Computed values

[r²SCAN] CoSr5P4 (space group Cmmm): largest atomic moment = 1.56 μB, magnetisation = 0.00 T, lead of parallel spins over the best other order = -146.9 meV per magnetic atom
[r²SCAN] CrCoIrPdPtZn3 (space group P4/nmm): volume = 13.5 Å³ per atom
[r2SCAN+rVV10] Be3Sc2C3 (space group P63/mmc): formation energy = -0.52 eV per atom
[r²SCAN] CrB-type AlHf (space group Cmcm): net magnetic moment = 0.00 μB per atom
[r²SCAN] BiFe3 (space group P63/mmc), (10-10) slab: work function = 4.21 eV
[r²SCAN] GaCr8Ge3C4 (space group Pmm2): shear modulus = 83 GPa, Young's modulus = 211 GPa
[r²SCAN] PtLa2O5 (space group P21): formation energy = -2.61 eV per atom
[r2SCAN+rVV10] Ta2SnO7 (space group Pnna), NM calculation: formation energy = -2.70 eV per atom
[PBEsol+DMFT at 600 K with a fixed double counting] NbFeC (space group P4/nmm), double counting: fixed, bands: pbesol, kelvin: 600: magnetic ions' share of the states at the poorer edge of the gap by DMFT, taken as 0 if there is no gap or a wide band sets it = 0.00 %
[r²SCAN] Cu2Ba3O5 (space group Cm): net magnetic moment = 0.00 μB per atom
[r²SCAN] Cs2IF (space group R-3m), (11-26) surface: surface energy = 0.12 J/m²
[r2SCAN+rVV10] InCdSrSb2 (space group R-3m): bulk modulus = 43 GPa
[r2SCAN+U] MoZnO3 (space group C2/c) (remark: the magnetic order is undecided): largest atomic moment = 1.18 μB, magnetisation = 0.42 T, lead of parallel spins over the best other order = 1 meV per magnetic atom
[r²SCAN] MnSi2 (manganese disilicide) (space group Fddd): largest atomic moment = 1.55 μB, magnetisation = 0.00 T, size of the spin polarisation at Fermi level = 0.00 %, lead of parallel spins over the best other order = -12 meV per magnetic atom
[r2SCAN+U] WCrO3 (space group R-3), (10-14) slab: surface energy = 1.74 J/m²
[r²SCAN] GaAs3Se2 (space group Pm): volume = 26.0 Å³ per atom